First-principles data

formula  system  method  remark  shift of the onset of the O K-edge absorption (relative to the same atom without the defect, mean over 17 sites) [eV]  shift of the onset of the O K-edge absorption (relative to the same atom without the defect, lowest of 17 sites) [eV]  shift of the onset of the O K-edge absorption (relative to the same atom without the defect, highest of 17 sites) [eV]  scatter (1σ) of the shift of the onset of the O K-edge absorption (over 17 sites) [eV]  shift of the onset of the O K-edge absorption (relative to the same atom without the defect, mean over the 4 sites where it's bonded to 1 In and 2 Ga) [eV]  shift of the onset of the O K-edge absorption (relative to the same atom without the defect, mean over the 3 sites where it's bonded to 1 In, 1 Ga and 1 Zn) [eV]
a-InGaZnO4 (low density, 5.24 g/cc)  O atom (of those within 4 Å) whose 1s level changes most at an O vacancy (charge 0)  LAK with a full core hole on r²SCAN geometries  such values missed their lab check; a learned potential made the glass; some sites include a lasting rearrangement of the glass  -0.21  -0.74  0.64  0.35  -0.07  -0.17